Simulation summary

Formula, Space group, Method, Result
ScTi2AuN, P4/mmm, r²SCAN, field gradient Vzz (Sc) -4.96 ×10²¹ V/m²; field gradient's asymmetry (Sc) 0.05; quadrupole coupling size (Sc) 26.4 MHz; highest NQR line (Sc) 5.65 MHz; field gradient Vzz (Ti) -8.90 ×10²¹ V/m²; field gradient's asymmetry (Ti) 0.26
Ba4HfAs4, P42/nmc, r2SCAN+rVV10, field gradient Vzz (Ba) -3.81 ×10²¹ V/m²; field gradient's asymmetry (Ba) 0.95; quadrupole coupling size (Ba) 21.7 MHz; highest NQR line (Ba) 12.4 MHz; field gradient Vzz (Hf) 3.42 ×10²¹ V/m²; field gradient's asymmetry (Hf) 0.00
ZrAgZn, C2/m, r²SCAN, field gradient Vzz (Zn) -4.80 ×10²¹ V/m²; field gradient's asymmetry (Zn) 0.90; quadrupole coupling size (Zn) 14.2 MHz; highest NQR line (Zn) 3.81 MHz
Rb2MnGeI6, P1, r2SCAN+U+rVV10, field gradient Vzz (Mn) -1.44 ×10²¹ V/m²; field gradient's asymmetry (Mn) 0.29; quadrupole coupling size (Mn) 11.5 MHz; highest NQR line (Mn) 3.39 MHz; field gradient Vzz (Ge) 9.04 ×10²¹ V/m²; field gradient's asymmetry (Ge) 0.42
Mg2ZnMoO6, R3, r²SCAN, field gradient Vzz (Zn) 15.7 ×10²¹ V/m²; field gradient's asymmetry (Zn) 0.00; quadrupole coupling size (Zn) 46.3 MHz; highest NQR line (Zn) 13.9 MHz; field gradient Vzz (Mo) 8.46 ×10²¹ V/m²; field gradient's asymmetry (Mo) 0.00
CaMo2B6, Immm, r²SCAN, field gradient Vzz (Ca) -1.57 ×10²¹ V/m²; field gradient's asymmetry (Ca) 0.04; quadrupole coupling size (Ca) 1.55 MHz; highest NQR line (Ca) 0.332 MHz; field gradient Vzz (Mo) 7.02 ×10²¹ V/m²; field gradient's asymmetry (Mo) 0.18
La6PdAu, I4/mmm, r²SCAN, field gradient Vzz (Pd) -6.23 ×10²¹ V/m²; field gradient's asymmetry (Pd) 0.00; quadrupole coupling size (Pd) 99.5 MHz; highest NQR line (Pd) 29.8 MHz
lanthanum cobalt phosphide oxide, P4/nmm, r²SCAN, field gradient Vzz (La) 0.69 ×10²¹ V/m²; field gradient's asymmetry (La) 0.00; quadrupole coupling size (La) 3.42 MHz; highest NQR line (La) 0.733 MHz; field gradient Vzz (Co) -4.16 ×10²¹ V/m²; field gradient's asymmetry (Co) 0.00
Rb2CaSn2S4, C2/m, r2SCAN+rVV10, field gradient Vzz (Rb) -4.54 ×10²¹ V/m²; field gradient's asymmetry (Rb) 0.57; quadrupole coupling size (Rb) 14.7 MHz; highest NQR line (Rb) 7.72 MHz; field gradient Vzz (Ca) -1.00 ×10²¹ V/m²; field gradient's asymmetry (Ca) 0.32
RbPuSn2Br8, P-1, r2SCAN+U, field gradient Vzz (Rb) -3.08 ×10²¹ V/m²; field gradient's asymmetry (Rb) 0.15; quadrupole coupling size (Rb) 9.94 MHz; highest NQR line (Rb) 4.99 MHz; field gradient Vzz (Sn) -12.8 ×10²¹ V/m²; field gradient's asymmetry (Sn) 0.20
Pt9ZnIn2, P4/mmm, r²SCAN, field gradient Vzz (Zn) -0.20 ×10²¹ V/m²; field gradient's asymmetry (Zn) 0.00; quadrupole coupling size (Zn) 0.581 MHz; highest NQR line (Zn) 0.174 MHz; field gradient Vzz (In) 0.58 ×10²¹ V/m²; field gradient's asymmetry (In) 0.00
Cs2RbBAs2, C2/c, r2SCAN+rVV10, field gradient Vzz (As) -3.18 ×10²¹ V/m²; field gradient's asymmetry (As) 0.73; quadrupole coupling size (As) 23.9 MHz; highest NQR line (As) 13.0 MHz
RbTiF4, Cmcm, r2SCAN+U, field gradient Vzz (Rb) -3.75 ×10²¹ V/m²; field gradient's asymmetry (Rb) 0.29; quadrupole coupling size (Rb) 12.1 MHz; highest NQR line (Rb) 6.14 MHz; field gradient Vzz (Ti) 3.10 ×10²¹ V/m²; field gradient's asymmetry (Ti) 0.01
PbPtBr6, C2/c, r2SCAN+rVV10, field gradient Vzz (Pb) 11.8 ×10²¹ V/m²; field gradient's asymmetry (Pb) 0.08
La4Cu3Al, Pmm2, r²SCAN, field gradient Vzz (Al) 2.04 ×10²¹ V/m²; field gradient's asymmetry (Al) 0.11; quadrupole coupling size (Al) 7.22 MHz; highest NQR line (Al) 2.16 MHz
BaLaRh4, F-43m, r²SCAN, field gradient Vzz (Ba) 0.00 ×10²¹ V/m²; field gradient Vzz (La) 0.00 ×10²¹ V/m²; field gradient Vzz (Rh) -6.43 ×10²¹ V/m²; field gradient's asymmetry (Rh) 0.00
NaSnP, P63mc, r2SCAN+rVV10, field gradient Vzz (Na) 0.00 ×10²¹ V/m²; field gradient Vzz (Sn) -17.3 ×10²¹ V/m²; field gradient's asymmetry (Sn) 0.00; field gradient Vzz (P) -2.39 ×10²¹ V/m²; field gradient's asymmetry (P) 0.00
SrAlSi, I41md, r²SCAN, field gradient Vzz (Sr) -0.67 ×10²¹ V/m²; field gradient's asymmetry (Sr) 0.11; quadrupole coupling size (Sr) 4.95 MHz; highest NQR line (Sr) 0.824 MHz; field gradient Vzz (Al) -0.70 ×10²¹ V/m²; field gradient's asymmetry (Al) 0.92
BaNi3Si2, P63/mmc, r²SCAN, field gradient Vzz (Ba) -20.6 ×10²¹ V/m²; field gradient's asymmetry (Ba) 0.00; quadrupole coupling size (Ba) 117 MHz; highest NQR line (Ba) 58.7 MHz; field gradient Vzz (Si) 1.49 ×10²¹ V/m²; field gradient's asymmetry (Si) 0.00
Ni6RhPt, P4/mmm, r²SCAN, field gradient Vzz (Rh) -0.65 ×10²¹ V/m²; field gradient's asymmetry (Rh) 0.00
Y2CrC2, C2/m, r²SCAN, field gradient Vzz (Cr) -11.5 ×10²¹ V/m²; field gradient's asymmetry (Cr) 0.93; quadrupole coupling size (Cr) 41.8 MHz; highest NQR line (Cr) 23.7 MHz
LiSr2Ge3, Pnnm, r²SCAN, field gradient Vzz (Li) -0.03 ×10²¹ V/m²
Na2W4O13, P-1, r²SCAN, field gradient Vzz (Na) 0.61 ×10²¹ V/m²; field gradient's asymmetry (Na) 0.85; quadrupole coupling size (Na) 1.53 MHz; highest NQR line (Na) 0.854 MHz
Ta8Tc, I4/mmm, r²SCAN, field gradient Vzz (Tc) 2.99 ×10²¹ V/m²; field gradient's asymmetry (Tc) 0.00; quadrupole coupling size (Tc) 9.32 MHz; highest NQR line (Tc) 1.55 MHz